Simulation summary

Within HSE06 on r2SCAN geometries, an O atom (bonded to 2 In and 1 Ga at 1.84 to 2.20 Å) in a-InGaZnO₄ (defect-free, melt-quenched sample 5) (remark: such values missed their lab check; a learned potential made the glass) is found to have a NQCC C_Q for ¹⁷O of 4.46 MHz.